DFT results

Calculations on the reaction cyclo[CH(SiCl)CHCHCHCH]* → (Cp)* + SiCl* on Si/Ti-terminated C54-TiSi2(131) (axes a < b < c) with rev-vdW-DF2 (remark: not checked against measurements) yield a reaction energy (each species adsorbed separately) of -0.97 eV.
With B2GP-PLYP-D3(BJ)//ωB97X-D3(BJ), we obtain for the gas-phase dissociative ionization e⁻ + Cd(OH)2 → Cd(OH) + OH⁺ + 2 e⁻ (remark: not checked against measurements) a thermochemical threshold energy at 0 K of 16.39 eV.
Calculations on a free-standing θ-Al₂O₃(100) slab (C2/m) with 2 cation layers (indexing cell: 11.8 × 2.9 × 5.6 Å, adsorbates: none) with r2SCAN+rVV10 (remark: the same calculation in HSE06 missed its lab check; the k-mesh can miss a band edge) yield an ionisation energy (from the bulk band edge, mean of both faces) of 7.11 eV.
Calculations on antipolar o-ZrO₂ (Pbca) containing 6.25% La and 3.12% Ti on a cation basis plus compensating V_O on 1.56% of the O sublattice (σ = 0, single SQS configuration, Zr₂₉La₂TiO₆₃) with HSE06 on r2SCAN+rVV10 geometries (remark: not checked against measurements) yield an energy relative to the polar Pca21 phase of -2.5 meV per formula unit.